orthorhombic ordered Hf0.5Ti1.5Ga in #26 was studied in rev-vdW-DF2, where its DOS within ~0.4 eV of EF equals 1.199 states/eV per atom.
Within WC, Ta_Rh in B2 InRh (1 in 16) is found to have a DOS within ~0.4 eV of EF of 0.543 states/eV per atom.